beta-gallium oxide, Ga_{i}-Ca_{Ga} associate, charge +1, spin 1/2, on the Ga site with 6 O at a mean 2.00 Å, about C1 symmetry, nucleus: O with 3 Ga at 1.84 to 1.94 Å, 2.91 Å from the atom with the most spin; r2SCAN on HSE06 geometries (remark: this charge is never the stable one); quadrupole coupling eQVzz/h of ¹⁷O: 5.88 MHz; net spin on the atom (in its Voronoi cell): 0.087 electrons
monoclinic hafnium oxide in P21/c, Sc_{Hf}-N_{O} associate, charge -1, spin 1/2, on the O site with 4 Hf at a mean 2.20 Å, about C1 symmetry, nucleus: O with 2 Hf at 2.04 to 2.10 Å and 1 Sc at 2.07 Å, 2.63 Å from the atom with the most spin, mean of 2 alike; HSE (remark: this charge is never the stable one; the sign means little, as η is near 1); quadrupole coupling eQVzz/h of ¹⁷O: -0.94 MHz; field-gradient asymmetry η: 0.98
A-lanthanum oxide, V_{O}-Hf_{La} associate, charge -3, spin 1, on the O site with 4 La at a mean 2.39 Å, about Cs symmetry, nucleus: O with 1 Hf at 2.04 Å and 4 La at 2.36 to 3.16 Å, 4.58 Å from the atom with the most spin, mean of 2 alike; r2SCAN on HSE06 geometries (remark: the ground state is unsure); quadrupole coupling eQVzz/h of ¹⁷O: -2.00 MHz; net spin on the atom (in its Voronoi cell): 0.038 electrons
B1 magnesium oxide, Na_{Mg}-B_{Mg} associate, charge -1, spin 1/2, about Cs symmetry, nucleus: O with 5 Mg at 1.95 to 2.05 Å, 2.75 Å from the atom with the most spin, mean of 2 alike; r2SCAN on HSE06 geometries; quadrupole coupling eQVzz/h of ¹⁷O: 1.66 MHz; net spin on the atom (in its Voronoi cell): 0.042 electrons
alpha-quartz silica, Sn_{Si}-Sn_{Si} associate, charge -1, spin 1/2, about C1 symmetry, nucleus: O with 1 Si at 1.59 Å and 1 Sn at 1.95 Å, 3.04 Å from the atom with the most spin; r2SCAN on HSE06 geometries (remark: a lower, rearranged state exists); quadrupole coupling eQVzz/h of ¹⁷O: -4.69 MHz; net spin on the atom (in its Voronoi cell): 0.013 electrons
cubic Y2O3 in Ia-3, Hf on Y's site next to interstitial H, charge -1, spin 1/2, on the Y site with 6 O at a mean 2.28 Å, about C1 symmetry, nucleus: O with 4 Y at 2.21 to 2.30 Å, 2.25 Å from the atom with the most spin; DD-PBE0 on HSE06 geometries (remark: the sign means little, as η is near 1); quadrupole coupling eQVzz/h of ¹⁷O: -0.90 MHz
α-Al2O3 in R-3c, Cl on O's site next to Zn on Al's site, charge +1, spin 1/2, about C1 symmetry, nucleus: O with 4 Al at 1.88 to 2.05 Å, 2.39 Å from the atom with the most spin; r2SCAN on HSE06 geometries; quadrupole coupling eQVzz/h of ¹⁷O: -1.54 MHz; net spin on the atom (in its Voronoi cell): 0.198 electrons
bixbyite indium oxide in Ia-3, O_{i}-Ga_{In} associate, charge +1, spin 1/2, on the In site with 6 O at a mean 2.19 Å, about C1 symmetry, nucleus: O with 1 O at 1.32 Å, 1 Ga at 2.01 Å and 1 In at 2.43 Å, part of the defect and with the most spin; r2SCAN on HSE06 geometries; quadrupole coupling eQVzz/h of ¹⁷O: 13.8 MHz; net spin on the atom (in its Voronoi cell): 0.521 electrons